Crystal, Symmetry, System, Theory, Result
ZrNb5N6, "P-6m2, no. 187", "neutral vacancy on the Nb sublattice (VNb) (site 3 of 3), 48-atom cell", r²SCAN, DOS near E_F (about ±0.4 eV) 0.278 states/eV per atom
1T-PtS2, "P-3m1, no. 164", "Be substituting for Pt (BePt), 1 in 9", rev-vdW-DF2, substitution energy 0.56 eV